DFT results

r²SCAN run on Sc2InS (R3m) finished: plasma frequency = 3.44 eV, root-mean-square Fermi velocity = 4.56 ×10⁵ m/s, ρ0λ product = 20.3 ×10⁻¹⁶ Ω m², min. plasma freq. = 2.31 eV, plasma frequency along the direction where it is highest = 3.88 eV, ρλ product along the best axis = 16.6 ×10⁻¹⁶ Ω m²
r2SCAN+rVV10 run on Ag3HgCl6 (P21/c) finished: plasma frequency = 1.31 eV, root-mean-square Fermi velocity = 1.69 ×10⁵ m/s, ρ0λ product = 50.5 ×10⁻¹⁶ Ω m², min. plasma freq. = 0.41 eV, plasma frequency along the direction where it is highest = 2.12 eV, ρλ product along the best axis = 19.8 ×10⁻¹⁶ Ω m²
r²SCAN run on YMo2SiC (Cmcm) finished: plasma frequency = 3.31 eV, root-mean-square Fermi velocity = 3.96 ×10⁵ m/s, ρ0λ product = 19.2 ×10⁻¹⁶ Ω m², min. plasma freq. = 1.82 eV, plasma frequency along the direction where it is highest = 4.69 eV, ρλ product along the best axis = 10.6 ×10⁻¹⁶ Ω m²
r2SCAN+rVV10 run on Ca2As (Fm-3m) finished: plasma frequency = 3.45 eV, root-mean-square Fermi velocity = 5.70 ×10⁵ m/s, ρ0λ product = 23.6 ×10⁻¹⁶ Ω m²